Computed values

We ran WC on Si7Ge9 in P3m1 (under uniaxial strain of +1.6% in the [0001] direction) and found that its E_strain is 2.947 meV per atom and its tension-positive uniaxial stress is 2.754 GPa.